First-principles data

Task: estimate the harmonic transition-state theory on optB88-vdW//rev-vdW-DF2 result for the reaction HI* → H* + I* on Ru(0001) precovered with 1.3 dmbd per nm² (1.59 nm² cell, dmbd: 2,3-dimethylbutadiene) (remark: the same calculation in rev-vdW-DF2 missed its lab check on clean surfaces' barriers).
Answer: log10 of the forward rate constant in s⁻¹ at 200 °C 10.4, log10 of the forward rate constant in s⁻¹ at 300 °C 10.8, log10 of the forward rate constant in s⁻¹ at 400 °C 11.1 and log₁₀(k_−1/s⁻¹), reverse step, per site with θ = 1 for each reacting adsorbate, T = 300 °C -7.0

Task: estimate the harmonic transition-state theory on optB88-vdW//rev-vdW-DF2 result for the reaction MoH2Cp2* → MoH2(cyclo[CCHCHCHCH])(Cp)* + H* on Si-terminated tetragonal MoSi2(112) precovered with 3.6 N(CH3)2 per nm² (slab area 1.65 × 10⁻¹⁴ cm² per cell) (remark: the same calculation in rev-vdW-DF2 missed its lab check on clean surfaces' barriers; may be too fast, as any rise to the separated fragments isn't counted).
Answer: log10 of the forward rate constant in s⁻¹ at 200 °C -4.1, log10 of the forward rate constant in s⁻¹ at 300 °C -1.4, log10 of the forward rate constant in s⁻¹ at 400 °C 0.6 and base-10 logarithm of the reaction probability per incident gas molecule at 300 °C, if not blocked by the layer -13.7

Task: estimate the harmonic transition-state theory on r2SCAN+rVV10//rev-vdW-DF2 result for the reaction Mo(N(CH3)2)4* → Mo(N(CH3)2)3* + N(CH3)2* on Mo(321) precovered with 5.4 CH3 per nm² (slab area 1.67 × 10⁻¹⁴ cm² per cell) (remark: the same calculation in rev-vdW-DF2 missed its lab check on clean surfaces' barriers; the layer rearranges into a higher form than its reference, and a lower one may exist; the search may have missed a lower arrangement of the layer; may be too fast, as any rise to the separated fragments isn't counted).
Answer: log10 of the forward rate constant in s⁻¹ at 200 °C 11.9, log10 of the forward rate constant in s⁻¹ at 300 °C 12.0, log10 of the forward rate constant in s⁻¹ at 400 °C 12.2 and base-10 logarithm of the reaction probability per incident gas molecule at 300 °C, if not blocked by the layer 0.0

Task: estimate the harmonic transition-state theory on optB88-vdW//rev-vdW-DF2 result for the surface reaction CH2CH(CH2)O(ads) + O(ads) → CH2CH(CH)O(ads) + OH(ads) on Pt(111) (remark: the same calculation in rev-vdW-DF2 missed its lab check on barriers).
Answer: lg(k_f/s⁻¹) at 200 °C, site-normalised, unit coverages -0.5, lg(k_f/s⁻¹) at 300 °C, site-normalised, unit coverages 1.9, lg(k_f/s⁻¹) at 400 °C, site-normalised, unit coverages 3.5 and log₁₀(k_−1/s⁻¹), reverse step, per site with θ = 1 for each reacting adsorbate, T = 300 °C 7.0